We ran harmonic transition-state theory on rev-vdW-DF2 on the reaction N2H4* → NH2NH* + H* on Ir(111) precovered with 1.9 hfac per nm² (1.61 nm² cell, hfac: hexafluoroacetylacetonate) (remark: this method missed its lab check on clean surfaces' barriers; the barrier may be too high, as the path starts above the reactants' lowest state) and found that its log10 k_fwd (s⁻¹) at 200 °C is 3.1, its log10 k_fwd (s⁻¹) at 300 °C is 4.9, its log10 k_fwd (s⁻¹) at 400 °C is 6.2 and its log₁₀(k_−1/s⁻¹), reverse step, per site with θ = 1 for each reacting adsorbate, T = 300 °C is 4.1.

When the reaction Al(C2H5)2(EtCp)* → Al(C2H5)2* + (EtCp)* on Al/Ru-terminated RuAl(110) is calculated with harmonic transition-state theory on rev-vdW-DF2 (remark: this method missed its lab check on barriers; an adsorbate's ring lies on the surface, and has nearly left its metal), the log10 k_fwd (s⁻¹) at 200 °C is 12.1, the log10 k_fwd (s⁻¹) at 300 °C is 12.4 and the log10 k_fwd (s⁻¹) at 400 °C is 12.7.

When N₂H₄* → 2 NH₂* on Cp-precovered Mo(321) (2.4 Cp/nm²) (surface cell area 1.67 nm²) is calculated with harmonic transition-state theory on r2SCAN+rVV10//rev-vdW-DF2 (remark: the same calculation in rev-vdW-DF2 missed its lab check on clean surfaces' barriers; the layer has a lower arrangement that the search missed), the log10 k_fwd (s⁻¹) at 200 °C is 9.0, the log10 k_fwd (s⁻¹) at 300 °C is 9.8 and the log10 k_fwd (s⁻¹) at 400 °C is 10.3.

We ran harmonic transition-state theory on RPBE//rev-vdW-DF2 on Al(CH2CHCH2)(C2H5)2* → Al(CH2CHCH2)(C2H5)* + C2H5* on Al-terminated Ni2Al3(10-11) (remark: the barrier may be too low, as DFT didn't follow the whole path) and found that its log10 k_fwd (s⁻¹) at 200 °C is 8.8, its log10 k_fwd (s⁻¹) at 300 °C is 9.4, its log10 k_fwd (s⁻¹) at 400 °C is 9.8, its log₁₀(k_−1/s⁻¹), reverse step, per site with θ = 1 for each reacting adsorbate, T = 300 °C is 3.2 and its base-10 logarithm of the reactive sticking coefficient at 300 °C is -1.1.